Calculations on NbNi2Cu3Al2 (#156) with SevenNet-0 (machine-learned potential) yield a heat of formation of -0.23 eV atom⁻¹.
Calculations on AlB4P5 (Imm2) with MACE-MPA-0 (machine-learned potential) yield a heat of formation of -0.28 eV atom⁻¹.